1. a free-standing (0001) film of 6 cation layers cut from hexagonal (P-3m1) La2O3, indexed on a 3.9 × 3.9 × 6.1 Å cell, 2×2 cell, bare, doped with 1 Sc for La per 53 Å² cell, dopants in the outermost cation layer: r²SCAN+rVV10 (remark: not checked against measurements; includes a lasting rearrangement of the host) average ECN of Sc 3.9, average Sc bond length 1.974 angstrom, average Bader charge on the scandium atoms 1.97 e, bond-vector change averaged over bonds far from the dopants 0.04 angstrom